- WMo in Fd-3m, No. 227: r2SCAN W root mean square displacement (1D RMSD) at 298 K 0.048 Å, Mo root mean square displacement (1D RMSD) at 298 K 0.050 Å
- PbZr3O8 in I-42m, No. 121: r2SCAN highest infrared-active longitudinal optical mode frequency 702 cm-1
- TmVO4 in I4_1/amd, No. 141: r2SCAN Tm phonon band center 132 cm-1, V phonon band center 436 cm-1, O phonon band center 440 cm-1
- Na2W4O13 in C2/m, No. 12, negative charge carriers (e⁻): HSE06+SOC maximum power factor per unit relaxation time (PF/τ) at 300 K 9.8 ×10¹⁰ W/(m K² s), maximum power factor per unit relaxation time (PF/τ) at 600 K 19 ×10¹⁰ W/(m K² s), maximum power factor per unit relaxation time (PF/τ) at 900 K 26 ×10¹⁰ W/(m K² s)